{"formula": "a-SiO2 with a surface OH coverage of 4.1 per nm²", "case": "reaction C3H9Si* + H2 → C3H10Si + H* at a full inhibitor layer of hexamethyldisilazane (bound by SiMe3(NHSiMe3) + H* → SiC3H9* + SiC3H11N; 2.8 per nm²), 1.45 nm² cell", "xc": "r²SCAN+rVV10", "remark": "one patch of a glass that a learned potential made; the slab has a lower form", "Si–H separation at the saddle point for the bond that forms [Å]": 1.72, "H–O separation at the saddle point for the bond that forms [Å]": 1.26, "interatomic H–H distance at the TS for a bond that breaks [Å]": 0.95, "Si–O separation at the saddle point for the bond that breaks [Å]": 2.10, "lower bound on the saddle-point imaginary frequency [cm⁻¹]": 989, "zero-point energy of the transition state less that of the separated reactants [eV]": 0.10}
{"formula": "Si(111) whose top-layer Si atoms each carry one H", "case": "etch step H(g) → H (on the site's own Si), with the surface's Si-Si (the named bond) parted, which frees SiH2(OH)2 (the first reaction of H• near the Si-Si back bond of (*Si)SiH(OH)2), 1.15 nm² cell", "xc": "r²SCAN+rVV10", "interatomic Si-H distance in the activated complex (bond made by the reaction) [Å]": 1.82, "lower bound on the imaginary frequency of the first-order saddle point [cm⁻¹]": 371}